BN [P-6m2], sheet, 2 layers
functional: r²SCAN+rVV10
remark: doubtful
electron affinity: 1.1 eV
experiment: BN (cubic, F-43m): electron affinity = -0.3 eV

orthorhombic Ga3PAs2 [#44], (010) face, 12.0 Å film
functional: r2SCAN
electron affinity: 4.0 eV

monoclinic SnGe2Te3 [#8], (010) face, 6.4 Å film
functional: HSE06@PBE
electron affinity: 3.9 eV

Sb2AsPO8, sheet
functional: LDA
remark: doubtful
electron affinity: 3.2 eV